r2SCAN+rVV10 gives the 121Sb Mössbauer effect in Ba$_{9}$Sb$_{3}$N$_{2}$ (P$\bar{3}$m1) a mean isomer shift against InSb of 1.21 mm/s. DFT-r2SCAN predicts that Cr$_{2}$Rh$_{3}$Ir$_{3}$ (Pmmm) has a site moments (Cr) of 2.43 μB.